Computed values

Experiment gives unstrained B6O (B4C type, R-3m) a density of 2.64 g/cm³ (powder). Experiment gives unstrained B6O (R-3m) a = 5.367, c = 12.325 Å. We ran r2SCAN meta-GGA on alpha-B$_{6}$O (-3% uniaxial strain parallel to [0001]) and found that its lattice parameter a is 5.389 Å, its lattice constant c is 11.91 Å, its density is 2.689 g cm⁻³, its average nearest-neighbor distance is 1.565 Å, its shortest O–neighbor distance in the first coordination shell is 1.495 Å and its maximum distance from O to its first-shell neighbors is 1.495 Å.

When trigonal AlCTaTi in P-3m1 (+1.5% (0001) biaxial strain) is calculated with r2SCAN meta-GGA, the N(E) within ~0.2 eV of E$_{F}$ is 0.271 states/eV per atom.

We ran DFT (PBE) on trigonal Al$_{6}$C$_{10}$Hf$_{3}$Zr$_{3}$ in P3m1 (external pressure of 5 GPa) and found that its N(E) within ~0.4 eV of E$_{F}$ is 0.088 states/eV per atom.

When B2 AlSc in Pm-3m is calculated with DFT (PBEsol), the N(E) within ~0.2 eV of E$_{F}$ is 0.407 states/eV per atom and the average electron speed at the Fermi level is 4.496 10⁵ m/s.

When monoclinic NbO$_{4}$W in P2$_{1}$/c (external pressure of 4 GPa) is calculated with DFT (PBE), the lattice parameter a is 4.999 Å, the unit-cell parameter b is 5.043 Å, the lattice constant c is 5.032 Å, the density is 8.921 g cm⁻³ and the average nearest-neighbor distance is 2.027 Å.

When orthorhombic Br$_{3}$Cs$_{2}$I$_{3}$Sn in Fmm2 (+1.5% (001) biaxial strain) is calculated with DFT (PBE), the lattice parameter a is 11.77 Å, the unit-cell parameter b is 11.90 Å, the lattice constant c is 11.60 Å, the density is 4.110 g cm⁻³, the average nearest-neighbor distance is 3.068 Å and the shortest I–neighbor distance in the first coordination shell is 2.893 Å.

When tetragonal AlMo in P4/mmm is calculated with WC, the calculated VBM–CBM gap is 0.00 eV.

When cubic B$_{6}$Co$_{21}$Fe$_{2}$ in Fm-3m is calculated with DFT (PBE), the highest spin moment of any atom is 2.850 μ_B.